With BEEF-vdW, we obtain for monoclinic gadolinium disilicate (Gd$_2$Si$_2$O$_7$) (C2/m) (at a pressure of 20 GPa) a net magnetization of 1.27 μB/atom.
Calculations on In2Ga3P2Bi3 (R3m) with DFT (r2SCAN) yield a mass density of 6.362 g/cm³, a mean distance to the closest neighbouring atom of 2.584 Å, a cell length a of 4.349 Å, a unit cell dimension c of 53.90 Å and an average distance from the Bi site to its 4 nearest neighbors of 2.758 Å.
Calculations on orthorhombic PbCdAg$_2$S$_2$Se$_2$ (Fmm2) (+3.6% shear, axes [100] and [010]) with MACE-MPA-0 (machine-learned potential) yield an energy relative to the unstrained structure of 0.404 meV/atom and a shear stress of 0.128 GPa.
Calculations on trigonal VTaN (P$\bar{3}$m1) with PET-MAD-S 1.6 (machine-learned potential) yield a polycrystalline shear modulus in the Voigt-Reuss-Hill approximation of 77.75 GPa, a polycrystalline Young's modulus (Hill) of 210.7 GPa, a stiffness matrix element C11 of 401.2 GPa, a stiffness matrix element C12 of 130.6 GPa, a stiffness matrix element C13 of 176.3 GPa and a stiffness matrix element C33 of 417.0 GPa.